First-principles data

BAs (boron monoarsenide) (space group F-43m, no. 216), under (001)[100] shear, all other stress components relaxed; HSE06 on r2SCAN geometries (remark: the same calculation in r2SCAN missed its lab check; a rough estimate, from a coarse k-mesh); ideal shear strength (estimated at the r2SCAN peak strain): 40.2 GPa
zinc-blende GaP (space group F-43m), interstitial Ar; HSE06 (remark: the carriers may be the host's own; a lower state may be missing; this method missed its lab check); (+2/0) defect level above the top of the valence band: 0.67 eV; (+2/0) defect level below the bottom of the conduction band: 1.59 eV
free-standing (100) slab of polar orthorhombic (Pca21) ZrO2 with 6 cation layers, clean 1×2 slab, polar direction c, 1 V_O and 1 substitutional Be on Zr sites per 51 Å² cell, dopants in cation layer 1 (surface); PBEsol on r2SCAN+rVV10 geometries (remark: not checked against measurements); doping energy per Be atom, wurtzite BeO source and m-ZrO2 sink: 0.250 eV per Be; doping-induced shift of the dopant-side vacuum level relative to the far-side vacuum level: 0.06 eV
a-InGaZnO4, bare surface, band of the symmetric Zn-O stretch of O bonded to Al and three Zn (mixed with the motion of the slab's own bonds; one mode per cell) at the reacting site before the step AlMe2* → AlMe* + Me* (earlier: AlMe3 monomer dissociates at its bond to Me), A_cell = 1.2 nm²; rev-vdW-DF2 (remark: one small patch, and a learned potential made the glass); average bond length for the stretching mode: 1.993 Å
ordered GeSe0.25S0.75 (space group P-1, no. 2), Hf-for-Ge substitution, ordered alloy, Wyckoff position 2i, coordinated by 3 S at an average distance of 2.44 Å; r2SCAN+rVV10 with HSE06 band edges; zero-phonon line for hole capture in charge state +1: 0.83 eV; E_rel (h⁺ capture at q = +1): 0.20 eV; mean phonon energy ħω for hole capture at q = +1: 29 meV; lower bound on the Huang–Rhys factor S for hole capture in charge state +1: 7.1; crossing-point barrier for nonradiative multiphonon hole capture by the center in charge state +1: 0.47 eV; photoluminescence linewidth at 300 K for recombination of a valence-band hole with the defect in charge state +1: 0.25 eV
polar orthorhombic ZrO2 (space group Pca2_1) with 6.25% of the cations replaced by Y and 6.25% by Nb, (001)-oriented film at +2% epitaxial strain, biaxial, one Zr28Y2Nb2O64 special quasirandom structure, uniform switching in which polar layers become spacers and vice versa; PBEsol (remark: the same calculation in r2SCAN+rVV10 missed its lab check; real films switch at far lower fields); intrinsic Ec from the steepest slope of the path (forward): 22.6 MV/cm; intrinsic coercive field for backward switching, from the steepest slope of the energy path: 25.8 MV/cm
gaseous Hf(CH3C(O)O)F3; ωB97X-D3(BJ); μ: 4.50 D
C (space group Fd-3m), Hf on C's site, charge +1, spin 1/2, about Cs symmetry, nucleus: Hf with 12 C at 1.89 to 2.66 Å, part of the defect, 1.89 Å from the atom with the most spin; DD-PBE0 on HSE06 geometries (remark: hardly checked against measurements for such a metal; the orbital term is left out, and may be large; the isotropic part lacks core polarization); isotropic component of the ¹⁷⁷Hf hyperfine tensor: -40.2 MHz; axial part (A∥ − A_iso)/2 of the ¹⁷⁷Hf hyperfine tensor: 30.0 MHz